First-principles data

According to r²SCAN+rVV10, monoclinic ordered In0.375Ga0.375Al0.25N (space group No. 8) has an electron band mass of 0.14 m_0. At the GFN1-xTB (tight binding) level, monoclinic HfGeSi4N8 (space group No. 6) shows a bulk modulus B_0 of 155 GPa. At the DFT-PBEsol level, trigonal Al2NP(11-20) surface (space group No. 156) (d_slab = 8.6 Å) shows an electron affinity χ of 3.98 eV. According to LAK, the (010) surface of In2GaSb3 (space group Imm2) (20.3 Å film) (remark: doubtful: it includes the strain energy of another functional's geometry) has a surface energy σ of 0.47 J/m². According to DFT-PBE, monoclinic PtPdSe4(010) surface (space group No. 14) (d_slab = 11.8 Å) has an ionization potential of 4.55 eV. At the WC level, a neutral Nb vacancy (site 2 of 4) in TaNb2P3 (space group Cm) (36-atom cell, from the pure elements) (remark: doubtful: it includes the strain energy of another functional's geometry) shows a formation energy of 4.63 eV. At the RPBE level, rock-salt CdO (remark: doubtful) shows a density of states N(E) averaged over approximately E_F ± 0.4 eV of 0.049 states/eV per atom. At the PBE+D3(BJ) level, a neutral vacancy on the S sublattice (site 3 of 4) in monoclinic ordered Hf0.75Zr0.25S2 (space group No. 12) (24-atom supercell) shows an average outward displacement of the defect's nearest neighbors of 0.059 angstrom and a maximum atomic displacement in the host lattice of 0.064 angstrom. According to DFT-PBEsol, the (100) surface of Pd4GeSi (space group C2/m) (6.6 Å film) has a surface energy σ of 1.10 J/m². At the DFT-PBEsol level, rock-salt ScS(001) surface (space group No. 225) (d_slab = 10.3 Å) shows an electron work function of 2.88 eV. According to DFT-r2SCAN, the (010) surface of Zn3S2Se (space group Imm2) (17.3 Å film) has a mean NN distance of 2.324 angstrom, a geometric slab thickness excluding atomic radii of 15.79 angstrom and a minimum distance between any two atoms of 2.259 angstrom. According to PET-MAD-S 1.6 (machine-learned potential), a neutral vacancy on the Cu sublattice in trigonal CuSi2P3 (space group No. 156) (24 atoms per supercell, pure elements as reference) has a formation energy of 1.04 eV. According to DFT-r2SCAN, monoclinic NaCoZr2F11 (space group No. 12) has a maximum spin magnetic moment on a single atom of 2.773 Bohr magnetons. According to DFT-PBEsol, face-centered cubic Pt has a density of states N(E) averaged over approximately E_F ± 0.4 eV of 1.434 states/eV per atom. At the DFT-PBE level, B1 BaO(001) surface (d_slab = 8.4 Å) (remark: doubtful: it includes the strain energy of another functional's geometry) shows a surface energy σ of 0.32 J/m². At the DFT-PBEsol level, a neutral Ge vacancy (site 1 of 3) in SiGe3 (space group P-6m2) (32-atom cell, Si-rich) (remark: doubtful) shows a formation energy of 2.23 eV.